Computed values

Q: What does ωB97M-V//ωB97X-D3(BJ) give for the polar dissociation of an isolated SiCl(OH) molecule to SiCl⁺ and OH⁻ by electron impact (remark: not checked against measurements)?
A: The thermodynamic threshold energy at 0 K is 10.79 eV.

Q: What does r2SCAN-D4//ωB97X-D3(BJ) give for the gas-phase ion-pair formation e⁻ + Mn(allyl)2 → Mn(allyl)⁺ + allyl⁻ + e⁻ (remark: not checked against measurements; a ground state's spin is unsure)?
A: The thermodynamic threshold energy at 0 K is 8.70 eV.

Task: estimate the B2GP-PLYP-D3(BJ)//ωB97X-D3(BJ) result for the gas-phase dissociative ionization e⁻ + InEt2(hmds) → InEt2⁺ + hmds + 2 e⁻ (hmds: bis(trimethylsilyl)amido) (remark: not checked against measurements).
Answer: thermodynamic threshold energy at 0 K 9.44 eV

Q: What does PBE0-D3(BJ)//ωB97X-D3(BJ) give for the gas-phase ion-pair formation e⁻ + OH → O⁻ + H⁺ + e⁻ (remark: not checked against measurements)?
A: The thermodynamic threshold energy at 0 K is 16.58 eV.

Q: What does B2GP-PLYP-D3(BJ)//ωB97X-D3(BJ) give for fragmentation of a free InBr molecule into In⁺ + Br⁻ by inelastic electron scattering (remark: not checked against measurements)?
A: The thermodynamic threshold energy at 0 K is 6.41 eV.

Q: What does r2SCAN-D4//ωB97X-D3(BJ) give for I atom elimination from CoOI upon gas-phase electron capture to leave the CoO⁻ anion (remark: not checked against measurements; a ground state's spin is unsure)?
A: The thermodynamic threshold energy at 0 K is 1.45 eV.

Q: What does CCSD(T)//ωB97X-D3(BJ) give for the gas-phase dissociative ionization e⁻ + HfCpH → HfH + Cp⁺ + 2 e⁻ (remark: not checked against measurements; a ground state's spin is unsure; a structure keeps a stray imaginary mode)?
A: The thermodynamic threshold energy at 0 K is 12.90 eV.

Task: estimate the CCSD(T)//ωB97X-D3(BJ) result for the electron-induced cleavage of a free CF3CH2CHF2 molecule into neutral CF3CH2, the CHF2⁺ fragment ion and 2 outgoing electrons (parent molecule: 1,1,1,3,3-pentafluoropropane).
Answer: thermodynamic threshold energy at 0 K 12.74 eV